Computed values

| compound | space group | system | method | calculated band gap [eV] |
|---|---|---|---|---|
| platinum monoboride | P3̄m1 | (112̄0) slab, film 7.7 angstroms in thickness | HISS+SOC | 0.00 |